{"compound": "low quartz (silica)", "system": "point defect F_{i}, defect charge -1, C1 point symmetry", "method": "HSE06 at r²SCAN's lattice", "d(F–Si) at the defect [angstrom]": 1.705}